{"compound": "gas-phase reaction [In(SH)3]2 → 2 In(SH)3", "method": "a collision-limit estimate on CCSD(T)//PBE0-D3(BJ)", "remark": "not checked against measurements", "log10 of an upper bound on the high-pressure rate constant in s⁻¹ at 200 °C": 5.7, "log10 of an upper bound on the high-pressure rate constant in s⁻¹ at 300 °C": 8.0, "log10 of an upper bound on the high-pressure rate constant in s⁻¹ at 400 °C": 9.6}
{"compound": "amorphous ternary oxide containing indium and gallium in a mole ratio of 1 to 1", "system": "O atom (bonded to 1 In and 2 Ga; to 2 In and 2 Ga without the defect; 3.95 Å from the defect) at interstitial H (charge +1; as a hydroxyl; nearest metals Ga at 2.3 Å, Ga at 2.3 Å, Ga at 2.5 Å, Ga at 2.9 Å and In at 3.2 Å)", "method": "r2SCAN meta-GGA", "remark": "not checked against measurements; a learned potential made the glass; without the cell's charged background, about 0.2 eV higher per unit of positive charge; with the core hole its sign may differ", "O 1s BE shift (initial state only) vs. mean O BE of the defect-free film [eV]": 0.80, "initial-state O 1s core-level binding energy shift relative to the same atom in the defect-free structure [eV]": 0.33}
{"compound": "α-cristobalite SiO2 cut along the (101) plane and hydroxylated to 4.9 Q³ Si–OH groups per nm²", "system": "etch step (*O)SnF3 + HF(g) + H2O(g) → *OH + H2O(g) + SnF4(g) (HF breaking the last Sn-O back bond, with H2O as the proton's relay; once the site has reacted with 2 HF; Sn in place of the reacting Si atom; the site also has a dative bond to *OH), cell area 1.63 nm²", "method": "r2SCAN+rVV10", "E_HOMO (slab, before reaction, vs. vacuum) [eV]": -8.69, "E_LUMO (slab, before reaction, vs. vacuum) [eV]": -3.07}
{"compound": "SiBr4/W(110), clean surface", "system": "coverage 0.88 per nm², reacted: split into SiBr (on W) and 3 × Br (on W), 3 Br-Si bonds opened", "method": "rev-vdW-DF2", "remark": "the same calculation in r2SCAN+rVV10 missed its lab check", "energy change on reactive adsorption of the gas-phase molecule (negative if exothermic) [eV]": -6.21}
{"compound": "amorphous ternary oxide containing indium and zinc in a mole ratio of 2 to 1", "system": "Zn atom (neighbours O at 1.91, 1.92 and 2.02 Å; H at 1.74 Å; nearest metal In at 3.12 Å; 1.74 Å from the defect) at an O vacancy holding one H (charge -1; as H on metal; the missing O was bonded to 3 In and 1 Zn; nearest metals Zn at 1.8 Å, In at 1.8 Å, In at 2.2 Å, Zn at 2.9 Å and In at 3.2 Å)", "method": "LAK ΔSCF on r2SCAN geometries", "remark": "not checked against measurements; a learned potential made the glass; it may ionize in a larger cell; metals trap two of the electrons, and in HSE06 such forms are almost never as stable as charge +1; without the cell's charged background, about 0.2 eV higher per unit of positive charge", "Zn 2p binding energy relative to the average for zinc in the defect-free film [eV]": 0.25}
{"compound": "dissociation step *CHCHCHCH → *CHCHCH + *CH on the Al-terminated (001) facet of theta-phase CuAl2", "method": "r2SCAN+rVV10//rev-vdW-DF2", "remark": "the same calculation in rev-vdW-DF2 missed its lab check", "forward barrier Ea,fwd, referenced to the adsorbed reactant [eV]": 0.94}
{"compound": "NbIr3 intermetallic", "space_group": "Pm-3m, #221", "system": "at the r2SCAN equilibrium geometry", "method": "HSE06 hybrid DFT", "mean Fermi velocity vF [×10⁵ m/s]": 9.11}
{"compound": "the gas-phase protolysis RhF6 + HI → RhF5I + HF", "method": "PBE0-D3(BJ)//ωB97X-D3(BJ)", "remark": "the same calculation in ωB97M-V missed its lab check on activation energies", "transition-state enthalpy at 298 K (relative to the separated reactants, quartet path, step 2 of 2) [kJ/mol]": -120.5}
{"compound": "otherwise clean Si(001)-2×1, with one As atom just under the site", "system": "reaction Cl* + H* → HCl(g) (recombinative desorption) at neighbouring atoms of two dimers in one row (Si-Cl and Si-H), 2.36 nm² cell", "method": "RPBE//r2SCAN+rVV10", "remark": "r2SCAN+rVV10 missed its lab check on barriers; no saddle was found", "activation energy [eV]": 2.28}
{"compound": "adsorbed HCHO on the Si-terminated (011) facet of IrSi (axes chosen so that b < a < c)", "method": "rev-vdW-DF2", "remark": "this method missed its lab check on binding energies", "harmonic Gibbs free energy of adsorption at 10 Pa and 200 °C [eV]": -0.51, "harmonic Gibbs free energy of adsorption at 10 Pa and 300 °C [eV]": -0.24, "harmonic Gibbs free energy of adsorption at 10 Pa and 400 °C [eV]": 0.02}
{"compound": "isolated system of one neutral manganese atom and one neutral cobalt atom", "system": "lowest electronic state found, relative to the separated-atom limit", "method": "scalar-relativistic MP2", "remark": "not checked against measurements; far from CCSD(T), as second order isn't enough", "interaction energy at a separation of 1.1 Å [eV]": 29.04, "interaction energy at a separation of 1.2 Å [eV]": 13.55, "interaction energy at a separation of 1.3 Å [eV]": 4.348}
{"compound": "fluorine interstitial defect in a-In-Zn-O, In/Zn = 1/3", "system": "site of a twofold-coordinated fluoride anion at charge -1, F–Zn and F–In distances of 2.02 and 2.19 Å respectively, Fermi energy at the conduction band edge, with respect to ½F2", "method": "HISS", "remark": "a learned potential made the glass; not checked against measurements; one site in one model", "energy of formation for charge state -1 [eV]": -3.48}
{"compound": "gas-phase reaction Al(acac)Cl2 → Al(CH3)Cl2 + CH3C(O)CHCO", "system": "acac: acetylacetonate", "method": "RPBE//PBE0-D3(BJ)", "remark": "the same calculation in ωB97M-V missed its lab check on main-group barriers; the saddle lies below the separated products; a bond opens before this saddle, over an unknown barrier", "activation enthalpy of an individual reaction step at 298 K [kJ/mol]": 253.5}
{"compound": "wurtzite-type AlN with gadolinium substituted on 16.7% of the cation sites", "system": "film orientation (0001), +3% biaxial strain, Al40Gd8N48 simulation cell, one quasi-random structure", "method": "DFT (PBEsol)", "remark": "not checked against measurements", "cell length a [Å]": 3.331, "lattice constant c [Å]": 4.972}
{"compound": "isolated system of one neutral krypton atom and one neutral mercury atom", "system": "lowest electronic state found, relative to the separated-atom limit", "method": "scalar-relativistic CCSD(T)", "remark": "not checked against measurements", "interaction energy at a separation of 1.1 Å [eV]": 162.9, "interaction energy at a separation of 1.2 Å [eV]": 107.2, "interaction energy at a separation of 1.3 Å [eV]": 71.95, "interaction energy at a separation of 1.4 Å [eV]": 49.07, "interaction energy at a separation of 1.5 Å [eV]": 33.89, "interaction energy at a separation of 1.6 Å [eV]": 23.67}
{"compound": "O-site Cl dopant in low-density a-InGaZnO4 (5.53 g/cc)", "system": "original O coordination: 1 Ga at 1.86 Å, 1 Zn at 1.94 Å, 2 In at 2.32 and 2.40 Å, electron chemical potential at the CBM, referred to half a molecule each of Cl2 and O2", "method": "HSE06 hybrid DFT", "remark": "a learned potential made the glass; not checked against measurements; one site in one model; the ion has left its site, so it's more like an interstitial near a neutral vacancy; includes a lasting rearrangement of the glass", "energy of formation for charge state -1 [eV]": 2.55}
{"compound": "dissociation of adsorbed RhF4 into adsorbed RhF3 and F on the Al/Rh-terminated RhAl(110) surface", "method": "harmonic transition-state theory on rev-vdW-DF2", "remark": "this method missed its lab check on barriers; further bonds break past the saddle", "lg(k_fwd/s⁻¹) at 200 °C": 9.1, "lg(k_fwd/s⁻¹) at 300 °C": 10.2, "lg(k_fwd/s⁻¹) at 400 °C": 10.9, "base-10 logarithm of the per-site reverse rate constant in s⁻¹ at 300 °C and unit coverages": 13.1}
{"compound": "La_Hf in the TiN(001)/m-HfO2(010)/TiN(001) stack with 3.7 excess O per nm²", "system": "2.8 Å from the electrode's outer plane at interface 1, at a site bonded to 6 O, 9.4×10¹³ per cm²", "method": "DFT (PBEsol)", "remark": "one site in one model; not checked against measurements", "E_form at the electrode EF vs. dhcp La and hcp Hf [eV]": 0.25}
{"compound": "Ge–Ge bond rupture on H₂O attack in aqueous medium (germanium represented by the cluster GeH(GeH3)2–GeH3)", "system": "+3 explicit H2O, pure H2O, direct, no adduct", "method": "ωB97M-V/SMD//B3LYP-D4", "remark": "this method missed its lab check", "Gibbs free energy of the reactant complex relative to the separated reactants at 25 °C [kJ/mol]": 17.6, "Gibbs energy of the first intermediate relative to the separated reactants (with the bond broken and a new group on the center, 25 °C) [kJ/mol]": 166.5, "ΔG of the second intermediate vs. separated reactants (bond broken, new group bound to the center, 25 °C) [kJ/mol]": 159.3, "G_rel of the product complex (25 °C, reference: infinitely separated reactants) [kJ/mol]": 41.2}
{"compound": "aqueous-phase Si–F bond scission in Si(OH)2F-F by water (aided by HF)", "system": "3 added explicit waters, c(etchant) = 1 mol/L, associative path instead of the lowest path located", "method": "LC-ωPBE-D3(BJ)/SMD//B3LYP-D4", "remark": "this method missed its lab check", "effective activation Gibbs energy at 25 °C (maximum rise above the lowest preceding minimum, reactants included) [kJ/mol]": 58.7}
{"compound": "Au–O bond in gas-phase AuO", "method": "B2GP-PLYP-D3(BJ)//ωB97X-D3(BJ)", "remark": "not checked against measurements; includes a large, rough spin-orbit shift", "bond dissociation energy D_0 [eV]": 2.05}
{"compound": "amorphous ternary oxide containing indium and gallium in a mole ratio of 1 to 2", "system": "O atom (bonded to 2 In and 1 Ga; 3.87 Å from the defect) at an O vacancy (charge +2; the missing O was bonded to 1 In and 2 Ga; nearest metals In at 1.9 Å, Ga at 2.0 Å, Ga at 2.1 Å, In at 3.3 Å and In at 3.4 Å)", "method": "r2SCAN meta-GGA", "remark": "not checked against measurements; a learned potential made the glass; includes a lasting rearrangement of the glass; without the cell's charged background, about 0.2 eV higher per unit of positive charge; with the core hole its sign may differ", "O 1s BE shift (initial state only) vs. mean O BE of the defect-free film [eV]": -0.09, "initial-state O 1s core-level binding energy shift relative to the same atom in the defect-free structure [eV]": 0.25}
{"compound": "monoclinic HfO2", "system": "Te(O) defect, 3-fold Hf-coordinated O site, mean distance 2.08 Å, total magnetic moment 0 μB for q = 0 and 1 μB for q = -1", "method": "r2SCAN meta-GGA", "remark": "the host also self-traps holes; such energies were too low in their lab check", "vertical transition energy for radiative hole capture, initial charge state -1 [eV]": 3.74}
{"compound": "intermediate of the gas-phase ligand exchange Ir(C2H4)2Cp + AlH3 → IrH(C2H4)2 + AlH2Cp", "system": "singlet, with both the reactant and the product bonds", "method": "ωB97X-D3(BJ)", "d(Ir–C) for the bond broken by the reaction [Å]": 2.27, "MBO(Ir–C) for the bond broken during the reaction": 0.99, "d(Al–H) for the bond broken by the reaction [Å]": 1.85, "MBO(Al–H) for the bond broken during the reaction": 0.39, "Ir-H bond distance (bond that forms during the reaction) [Å]": 1.68, "Mayer bond order of the new Ir–H bond made by the reaction": 0.54}
{"compound": "zinc-blende GaAs", "space_group": "F-43m", "system": "Ca on Ga's site, with the pure elements as reservoirs", "method": "HSE06 hybrid DFT", "remark": "a lower state may be missing; not checked against measurements", "ΔHf (EF = E_VBM + Eg/2) [eV]": 0.68, "stable charge state q at midgap EF [e]": -1, "defect formation energy of the 0 charge state for EF at the valence band edge [eV]": 1.11, "defect formation energy of the -1 charge state for EF at the valence band edge [eV]": 1.36}
{"compound": "tetragonal (P4mm) BaTiO3(001) sandwiched between short-circuited Rh(001) electrodes", "system": "17 cation planes thick, ending in TiO2, fcc Rh strained to fit the film, abrupt single-domain model", "method": "RPBE on r2SCAN+rVV10 geometries", "remark": "not checked against measurements; carriers spilled into the film in r2SCAN+rVV10, so barriers and fields reflect a pinned band edge, not the interface", "out-of-plane electric field in the film (negative when opposite to the polarization) [MV/cm]": -1.7}
{"compound": "β-Si3N4", "space_group": "P63/m, #176", "system": "C(N) defect, 3-fold Si-coordinated N site, mean distance 1.73 Å, total magnetic moment 0 μB for q = +1 and 1 μB for q = 0", "method": "HSE06 hybrid DFT", "remark": "such values missed their lab check", "Franck–Condon shift dFC in charge state +1, from the geometry of charge state 0 [eV]": 1.25, "Franck–Condon shift dFC in charge state 0, from the geometry of charge state +1 [eV]": 3.49}
{"compound": "the gas-phase dissociative ionization e⁻ + CBrI3 → CBrI2⁺ + I + 2 e⁻", "method": "PBE0-D3(BJ)//ωB97X-D3(BJ)", "reaction threshold energy from thermochemistry at 0 K [eV]": 9.11}
{"compound": "In(OH2) + Cl channel of gas-phase InCl(OH2) dissociation", "method": "ωB97M-V//ωB97X-D3(BJ)", "remark": "not checked against measurements", "bond dissociation energy D_0 [eV]": 4.64}
{"compound": "an isolated pair of neutral Y and Ru atoms", "system": "lowest electronic state found, spin-unrestricted", "method": "scalar-relativistic r2SCAN", "2M_S at R = 0.3 Å": 1, "2M_S at R = 0.35 Å": 1, "2M_S at R = 0.45 Å": 3, "2M_S at R = 0.5 Å": 1, "2M_S at R = 0.6 Å": 1, "2M_S at R = 0.7 Å": 1}
{"compound": "NiAl(110) (clean surface)", "system": "surface Al atom (bonded to 6 Ni and 4 Al, and to F of the adsorbate; 0.1 Å above the adsorbate-free surface's top heavy atom; one of 2 alike) beside reacted F2 (split into 2 × F (on Al)), at a coverage of 1.08/nm²", "method": "r2SCAN ΔSCF on r2SCAN+rVV10 geometries", "remark": "its lab check passed, but had no case like this; its calibration, in a metal, may not carry over; other products may be lower", "binding energy Eb of the aluminum 2p3/2 level with respect to the Fermi energy after calibration to one experimental line [eV]": 72.94}
{"compound": "beta-ZrF4 (-111)", "system": "reaction Zr* + 4 F* + 4 HCl(g) → Zr vacancy + ZrCl4(g) + 4 HF(g) at a top Zr atom (originally bonded to 6 F), 1.80 nm² supercell", "method": "r2SCAN+rVV10", "remark": "this method missed its lab check on which materials etch", "overall reaction energy per atom removed [eV]": 3.53}